r2SCAN+rVV10 predicts that the reaction Ga-O + NH3 → Ga-NH2 + H-O of one molecule with one Ga-O bond in a-InGaZnO4 (at one 2 Å bond picked for a low transition state, with the attacked Ga bonded to 5 O, and the leaving O to 2 Ga and 2 In at angles of 93°, 100° and 121° to the bond, in the product) (remark: a learned potential made the glass; other bonds change too; the attacked bond doesn't fully break) has a Bader charge on the attacked Ga atom of 1.95 e, a Bader charge on the leaving O atom of -1.30 e, a partial charge (Bader) on the molecule's N of -1.39 e and an AIM charge on the hydrogen atom being transferred of 0.62 e.

r2SCAN+rVV10 predicts that the reaction Ga-O + H2S → Ga-SH + H-O of one molecule with one Ga-O bond in a-Ga2O3 (before reaction, with the molecule by one 1.91 Å bond chosen for a low TS, which joins the attacked Ga (5 O neighbours) and the leaving O (3 Ga neighbours, at 120° and 121° to the bond)) (remark: a learned potential made the glass) has a Bader charge on the attacked Ga atom of 1.95 e, a Bader charge on the leaving O atom of -1.29 e, a partial charge (Bader) on the molecule's S of 0.00 e and an AIM charge on the hydrogen atom being transferred of 0.02 e.